According to LDA, Bi-site Sb (SbBi) in MgIn8Bi6 (space group R-3) (1/12 substitution) (remark: doubtful: it includes the strain energy of another functional's geometry) has an energy of substitution of -0.09 eV.
According to HSE, Gd substituting for Ti in ramsdellite TiO2 (space group Pnma) (1 in 8) (remark: doubtful: it includes the strain energy of another functional's geometry) has an energy of substitution of 3.54 eV.
According to LDA, La-site Lu (LuLa) (site 1 of 2) in La2TaNbO8 (space group P2) (1/4 substitution) (remark: doubtful: it includes the strain energy of another functional's geometry) has an energy of substitution of 0.29 eV.
At the GGA-PBEsol level, Se-site Sb (SbSe) (next to 2 Cd and 2 Hg) in Cd2HgSe2Te (space group Cm) (1/12 substitution) shows an energy of substitution of 1.59 eV.
According to GGA-PBEsol, In-site Ga (GaIn) in Sc3Ru2In3 (space group P-62m) (1/9 substitution) has an energy of substitution of -0.13 eV.
At the GGA-PBEsol level, Cr-site Y (YCr) in TiCr2 (space group Fd-3m) (1/16 substitution) shows an energy of substitution of 3.64 eV.
According to r2SCAN+SOC, Ga-site Sn (SnGa) in BaAu2GaGe (space group Cmme) (1/6 substitution) (remark: doubtful: it includes the strain energy of another functional's geometry) has an energy of substitution of 0.05 eV.
At the PET-MAD-S 1.6 (machine-learned potential) level, Pb substituting for In (site 2 of 3) in InGaN2 (space group Pm) (1 in 6) shows an energy of substitution of 1.88 eV.
According to MACE-MPA-0 (machine-learned potential), Rh-site Ni (NiRh) (site 3 of 3) in Y4Rh3Pd (space group P4/mmm) (1/12 substitution) has an energy of substitution of 0.95 eV.
According to r²SCAN, Ag-site Li (LiAg) in Nb6PtAg (space group Pm-3) (1/4 substitution) has an energy of substitution of 0.47 eV.
At the HSE level, Ge-site As (AsGe) (4-fold site) in SrAu2Ge2 (space group Cmme) (1/12 substitution) (remark: doubtful) shows an energy of substitution of -0.11 eV.
At the GGA-PBEsol level, Cu substituting for Pt in orthorhombic PtSi (space group Pnma) (1 in 16) shows an energy of substitution of 1.51 eV.
At the revTPSS level, Cr-site Be (BeCr) (12-fold site) in Cr23C6 (space group Fm-3m) (1/23 substitution) (remark: doubtful: it includes the strain energy of another functional's geometry) shows an energy of substitution of -0.93 eV.
At the r²SCAN level, Rb-site K in cubic perovskite RbUO3 (1 of 8 replaced) shows an energy of substitution of -0.10 eV.
At the PET-OMat-S (machine-learned potential) level, Si substituting for Ga in ScGaAl2N4 (space group Cmmm) (1 in 4) shows an energy of substitution of -0.92 eV.
At the r2SCAN+SOC level, Sn-site In (InSn) in SnSiTe3 (space group P-1) (1/6 substitution) (remark: doubtful: it includes the strain energy of another functional's geometry) shows an energy of substitution of -0.03 eV.
At the PET-MAD-S 1.6 (machine-learned potential) level, Tl substituting for Al in TiNi2Al (space group P63/mmc) (1 in 8) shows an energy of substitution of 2.18 eV.
At the LDA level, Pb substituting for Mo (site 2 of 2) in Zn3Mo2O9 (space group P21/m) (1 in 4) (remark: doubtful: it includes the strain energy of another functional's geometry) shows an energy of substitution of 9.47 eV.
According to r2SCAN+rVV10, S-site P (PS) in Ge6SSeTe4 (space group P3m1) (1/4 substitution) has an energy of substitution of 0.99 eV.
According to r2SCAN+D3(BJ), O-site As (AsO) (site 6 of 6) in Sr4Hf3ZrO12 (space group P-1) (1/24 substitution) (remark: doubtful: it includes the strain energy of another functional's geometry) has an energy of substitution of 8.57 eV.
At the GGA-PBEsol level, Si substituting for Pd in TaPd2 (space group Immm) (1 in 18) shows an energy of substitution of 0.09 eV.
According to GGA-PBEsol, Te-site Bi (BiTe) (site 2 of 2) in ordered CdS0.25Te0.75 (space group Pmm2) (1/12 substitution) (remark: doubtful) has an energy of substitution of 1.84 eV.
According to PET-MAD-S 1.6 (machine-learned potential), Ta-site Sn (SnTa) (site 2 of 3) in Ta6Mo (space group I4/mmm) (1/30 substitution) has an energy of substitution of -0.13 eV.
According to PET-OMAD-S (machine-learned potential), Al-site Ge (GeAl) (site 2 of 2) in In2AlP3 (space group Pm) (1/4 substitution) has an energy of substitution of 1.32 eV.
According to vdW-DF-cx, Zn substituting for Al (site 1 of 3) in Ga3Al3P5Sb (space group P3m1) (1 in 9) (remark: doubtful: it includes the strain energy of another functional's geometry) has an energy of substitution of 0.26 eV.
According to GGA-PBEsol, O-site Br (BrO) (site 3 of 3) in MgSeO4 (space group Pnma) (1/32 substitution) has an energy of substitution of 3.21 eV.
According to GGA-PBEsol, Pb substituting for Sb (4-fold site) in Ba2Cu4AsSb3 (space group C222) (1 in 9) has an energy of substitution of 0.59 eV.
According to SevenNet-0 (machine-learned potential), Mn-site Ag (AgMn) in Mn2B (space group I4/mcm) (1/16 substitution) has an energy of substitution of 4.29 eV.
At the HSE level, Mn-site Cr (CrMn) in TaMnB4 (space group P6/mmm) (1/8 substitution) (remark: doubtful: it includes the strain energy of another functional's geometry) shows an energy of substitution of -1.09 eV.
According to r2SCAN+rVV10, Mo substituting for Co in Heusler FeCo2Ge (space group Fm-3m) (1 in 16) (remark: doubtful: it includes the strain energy of another functional's geometry) has an energy of substitution of 1.14 eV.
At the GGA-PBEsol level, Pt-site Cu (CuPt) in FeSi-type PtAl (1/16 substitution) shows an energy of substitution of 1.33 eV.
According to HSE, Ga-site Al (AlGa) (4-fold site) in Ba2Au4ZnGa3 (space group C222) (1/9 substitution) has an energy of substitution of -0.02 eV.